Calculations on Co2 In2 Ir2 Mn1 Ti1 in P4̄m2 with r2SCAN meta-GGA yield a ρλ figure of merit along the worst transport axis of 39.6 ×10⁻¹⁶ Ω m² and a charge-current spin polarization Pj of 37 %.
Calculations on Cs1 O6 Pa1 U1 in Imma with r2SCAN shifted to the HSE06 gap + SOC yield a long-wavelength refractive index of 1.92, an optical dielectric constant of 3.70, a refractive index n (λ = 589 nm) of 1.97, a Δn (long-wavelength limit) of 0.004, a birefringence Δn at 589 nm of 0.003 and an Abbe number Vd of 24.
Calculations on La1 Na1 Nb4 O12 in I4/mmm with r2SCAN meta-GGA yield an electron DOS effective mass of 1.2 m0, a CB effective density of states at 300 K of 3.3e+19 cm^-3, an energy separation to the next conduction band of 0.03 eV, an effective mass of a hole (m*h) of 3.3 m0, a hole density-of-states effective mass of 6.3 m0 and an effective density of states in the valence band at 300 K of 3.9e+20 cm^-3.
With r2SCAN meta-GGA, we obtain for B2 Mg1 O7 U1 in Pbcm an E_hull of 0.0 meV atom⁻¹, a cohesive energy per atom of 6.53 eV/atom, a D_calc of 4.64 g/cm3 and a formation energy with SOC of -2.960 eV/atom. Measurements on it find a density of 4.7 g/cm³ (orthorhombic, X-ray diffraction).
With r2SCAN meta-GGA, we obtain for LaNiGa3 in I-4m2 a ρλ figure of merit along the worst transport axis of 14.6 ×10⁻¹⁶ Ω m².
With r2SCAN meta-GGA, we obtain for Ca1 Ni4 P2 Sb1 in P4/mmm an electronic DOS at the Fermi energy of 0.65 per eV per atom.
Calculations on Fe1 Mn1 Nb1 Ti1 in P4mm with r2SCAN meta-GGA yield a minimum Nb–Mn interatomic distance of 2.60 angstrom, a minimum Ti–Fe interatomic distance of 2.60 angstrom and a minimum Ti–Mn interatomic distance of 2.60 angstrom.
Calculations on Au1 Se1 Sn4 Te2 in P2/m with r2SCAN+rVV10 yield a C_abs/V of a small sphere in water (400–700 nm) of 11 μm²/μm³ and a C_abs/V of a small sphere in water (700–1350 nm) of 3.5 μm²/μm³.